First-principles data

PBEsol on rescaled r2SCAN geometries predicts that the Cl–vacancy complex in copper [Fm-3m] (vacancies in thermal equilibrium, HCl and H2 partial pressures of 1 bar each, neglecting compound formation) (remark: not checked against measurements) has a base-10 logarithm of the solid solubility of chlorine at 100 °C in atoms per matrix atom of -38.5, a base-10 logarithm of the solid solubility of chlorine at 400 °C in atoms per matrix atom of -23.0 and a base-10 logarithm of the solid solubility of chlorine at 800 °C in atoms per matrix atom of -15.7.
ωB97X-D3(BJ) gives gaseous WOF4(NHMe2)⁺ (doublet, in loosely held pieces, cation of: (dimethylamine)tetrafluorooxotungsten) an internuclear separation R(W–O) of 1.658 Å, a shortest W–F interatomic distance of 1.826 Å and an internuclear separation R(W–N) of 4.265 Å.
r2SCAN meta-GGA gives a Zn atom (bonded to 5 O at 1.95 to 2.13 Å) in amorphous phase of In-Ga-Zn-O with 5:1:6 cation stoichiometry (quenched sample no. 1, free of defects) (remark: such values missed their lab check; a learned potential made the glass) a ⁶⁷Zn quadrupolar coupling constant C_Q of 14.0 MHz and a quadrupole asymmetry parameter η of 0.31.
rev-vdW-DF2 gives the reaction Mo((CH3)3CN)2(N(CH3)2)2(g) + 4 O3(g) → Mo(s) + 12 CO(g) + 15 H2(g) + 2 N2(g) (remark: this method missed its lab check, putting depositions too far uphill) an E_elec(products) − E_elec(reactants) of -8.48 eV, a Gibbs free energy change at 200 °C for gaseous reactants and products each at 1 bar of -27.87 eV, a Gibbs free energy change at 300 °C for gaseous reactants and products each at 1 bar of -31.17 eV and a Gibbs free energy change at 400 °C for gaseous reactants and products each at 1 bar of -34.48 eV.
HISS predicts that an Au-on-Hf substitution (AuHf) in monoclinic hafnium dioxide [P21/c] (total spin moment of 0 μB in the -3 charge state and 1 μB in the -4 charge state) (remark: it has rearranged away from the named sites; one charge is never the lowest (negative U); the host also self-traps holes; such values missed their lab check) has an emission FWHM at 0 K for hole capture in charge state -4 of 0.51 eV.
r2SCAN meta-GGA gives an O atom (bonded to 3 Ga; 3.06 Å from the defect) at an O vacancy holding two H (charge +2; as one H on metal and a hydroxyl; the missing O was bonded to 4 Ga; nearest metals Ga at 1.8 Å, Ga at 2.1 Å, Ga at 2.2 Å, Ga at 2.4 Å and Ga at 3.3 Å) in Ga2O3 in the amorphous phase (remark: such values missed their lab check; a learned potential made the glass) a C_Q (e²qQ/h) of ¹⁷O of 6.54 MHz and a quadrupole asymmetry parameter η of 0.31.
LAK on r2SCAN geometries gives SiGe (F-43m) with B on 6.25% of the Si sites (1.5×10²¹ cm⁻³) (ordered alloy, periodic array of neutral dopants, at the undoped r2SCAN lattice, no spin-orbit coupling) (remark: not checked against measurements) an EV − EF (undoped host with the same number of holes in jellium) of 0.440 eV.
r2SCAN+rVV10 predicts that aniline adsorbed on disordered RuO2 on Ru(0001) with an OH density of 3.8 nm⁻² (ruthenium native-oxide model) (A = 1.57 nm² per cell) (remark: one patch of a glass that a learned potential made) has a closest N···Ru contact, N of the molecule to Ru of the surface of 2.12 Å, a closest H···O contact, H of the molecule to O of the surface of 1.83 Å, an adsorption-induced elongation of the molecule's longest-stretched N-C bond of 3 % and a total Bader charge of the adsorbed molecule of 0.29 e.
PBEsol + Boltzmann transport with a constant relaxation time predicts that LaIr3Ge2 [P6/mmm] (r2SCAN-optimized geometry) (remark: the same calculation in r2SCAN missed its lab check on Hall coefficients for a constant mean free path; so anisotropic that a polycrystal's value can lie far from the mean) has a weak-field ordinary Hall coefficient at 295 K with the magnetic field along the a axis of 1.75 ×10⁻¹⁰ m³/C, an ordinary weak-field Hall coefficient at 295 K with the field along the c axis (negative for electron-like carriers) of -12.2 ×10⁻¹⁰ m³/C and a directionally averaged low-field Hall coefficient R0 at T = 295 K of -2.89 ×10⁻¹⁰ m³/C.
r2SCAN + harmonic transition-state theory gives P hopping between interstitial positions in iridium [Fm-3m] (PH3 and H2 partial pressures of 1 bar each, dilute-solution approximation, compound formation neglected) (remark: not checked against measurements; the small cell strains the interstitial, raising its energy; the small cell strains the saddle, raising its energy) a log₁₀[Φ/(atoms m⁻¹ s⁻¹)] at 100 °C of -51.6, a log₁₀[Φ/(atoms m⁻¹ s⁻¹)] at 400 °C of -18.4 and a log₁₀[Φ/(atoms m⁻¹ s⁻¹)] at 800 °C of -2.8.
r2SCAN+rVV10 gives the reaction SiH3Cl(g) → SiH2Cl* + H* (dissociative adsorption) at two bonded surface atoms (bare Si and bare Si) on otherwise H-covered Si(110) (1.25 nm² cell) a d(Si–Si) at the TS (bond formed) of 2.74 Å, a d(H–Si) at the TS (bond formed) of 1.62 Å, a d(Si–H) at the TS (bond cleaved) of 1.68 Å and a lower bound on the size of the imaginary frequency along the reaction coordinate at the TS of 85 cm^-1.
r2SCAN+rVV10 + harmonic transition-state theory on rescaled r2SCAN geometries and vibrations predicts that F hopping between interstitial positions in cobalt monosilicide [P213] (HF and H2 partial pressures of 1 bar each, dilute-solution approximation, compound formation neglected) (remark: not checked against measurements) has a log₁₀[Φ/(atoms m⁻¹ s⁻¹)] at 100 °C of -66.2, a log₁₀[Φ/(atoms m⁻¹ s⁻¹)] at 400 °C of -28.6 and a log₁₀[Φ/(atoms m⁻¹ s⁻¹)] at 800 °C of -11.1.
r2SCAN + a Boltzmann size-effect model predicts that D022 VNi3 ((100) surface orientation, in-plane transport direction orthogonal to [010], no grain boundaries, purely diffuse surface scattering) (remark: not checked against measurements; its bulk resistivity comes from a calculation that missed its lab check) has a ρ_film (5 nm, 295 K) of 23.3 μΩ cm, a ρ_film (10 nm, 295 K) of 17.9 μΩ cm and a ρ_film (20 nm, 295 K) of 15.0 μΩ cm.
rev-vdW-DF2 gives the TMIn precursor adsorbed on a bare (110)-oriented RuAl substrate (associative (non-dissociative) adsorption at 1.00 nm⁻²) (remark: at best metastable, as a reacted form is lower in r2SCAN+rVV10) a shortest bond from adsorbate In to surface Al of 2.70 Å.
ωB97X-D3(BJ) predicts that TaI5 + Si2H6 → TaHI4 + SiH3SiH2I (gas-phase ligand exchange) has a r(Ta–I) of the reacting bond in the first reactant of 2.61 Å, a Mayer bond order (MBO) of the reactive Ta–I bond in the first reactant of 1.26, a net charge on the Ta atom in reactant 1 by Hirshfeld partitioning of 0.34 e, a separation between the Si and H atoms of the second reactant's reacting bond of 1.49 Å, a MBO(Si–H) for the reacting bond in the second reactant of 0.95 and a Hirshfeld partial charge on Si at the reaction site of the second reactant of 0.2 e.
r2SCAN+rVV10 gives Hf(NO3)4 adsorbed on a full inhibitor layer of bis(dimethylamino)dimethylsilane (bound by SiMe2(NMe2)2 + H* → SiC4H12N* + C2H7N; 2.1 per nm²), less one molecule per cell, on amorphous SiO2 with 4.1 OH per nm² (1.45 nm² cell) (remark: not checked against measurements; one patch of a glass that a learned potential made; the reference layer relaxed to a lower form; the slab has a lower form) a molecular adsorption energy (negative if bound) of -0.91 eV.